Simulation summary

amorphous SiO2 with 4.1 Si-CH3 per nm², etch step (*O)2Si(CH3)2 + HF(g) + HF(g) → (*O)SiF(CH3)2 + *OH + HF(g) (HF breaking the Si-O back bond, with a second HF as the proton's relay), at the Si that starts bonded to O at 1.64, O at 1.65, C at 1.84 and C at 1.85 Å, whose 1.65 Å bond breaks, 1.45 nm² cell / r2SCAN+rVV10 (remark: may include the release of crowding strain; one patch of a glass that a learned potential made; one site of one small amorphous model) / vacuum-referenced energy of the slab's highest occupied state after reaction and desorption of any volatile product -7.33 eV / vacuum-aligned lowest unoccupied level of the product slab, free of gaseous products -1.29 eV / change in outward dipole moment per cell after the reaction step and removal of any gaseous product, relative to the surface before the step -0.14 e Å